LAK on r2SCAN geometries run on reduced-density amorphous InGaZnO₄ (ρ = 5.53 g cm⁻³), Zn atom (bonded to 4 O at 1.93 to 2.10 Å), defect-free, quenched sample 3 (remark: such values missed their lab check; a learned potential made the glass) finished: C_Q(⁶⁷Zn) = 21.5 MHz